DFT results

Task: estimate the HSE06 on r2SCAN geometries result for an O atom (bonded to 3 Ga at 1.82 to 2.00 Å) in a-In–Ga–Zn–O with cation ratio In:Ga:Zn = 1:2:1 (no defects, quench #3) (remark: such values missed their lab check; a learned potential made the glass).
Answer: ¹⁷O quadrupole coupling constant (C_Q) 5.73 MHz